Computed values

Q: What does r2SCAN give for Ru at the grain boundary of a Σ3 (110) twist bicrystal of bcc Mo (solute in place of Mo, solute density per area 2.37 nm⁻²)?
A: The shortest Ru-Mo distance is 2.67 Å, the Bader charge of the Ru solute is -0.85 e and the expansion normal to the boundary, relative to the clean one is -0.04 Å.